Simulation summary

crystal & case & functional & remark & Al 2p3/2 core-level binding energy (CLBE, from the surface's pre-adsorption vacuum level, aligned to one measured peak) [eV] \\
\hline
AlN(0001) with 3/4 ML of F (1 ML = one per top-layer Al atom) & surface Al atom (bonded to 3 N and F; 1.8 Å below the adsorbate-free surface's top heavy atom) beside intact adsorbed InMe3, coverage 1.00 per nm² & r2SCAN ΔSCF on r2SCAN+rVV10 geometries & its lab check passed, but had no case like this; the slab has an unscreened polarization field; partly dissociated, with a bond stretched by over 18%; the slab's own field lowers the top's lines by roughly 0.55 eV against the substrate's; its calibration, in a metal, may not carry over; at best metastable, as a reacted form is lower; a bond of the surface opens & 80.92 \\